Computed values

| Compound | Space group | Case | Method | Calculated smallest direct gap [eV] |
|---|---|---|---|---|
| rhombohedral BiGaIn2S6 | R3 | - | mBJ | 2.163 |
| trigonal InN3ScY | P3m1 | -3% [0001] uniaxial strain | DFT-PBEsol | 2.024 |
| hexagonal LiNa5Se3 | P-62m | at p = 2 GPa | HSE06@PBE | 1.789 |
| HfSnS4 | P-3m1 | +1% uniaxial strain along [11-20] | GW (G0W0 from LDA) | 2.518 |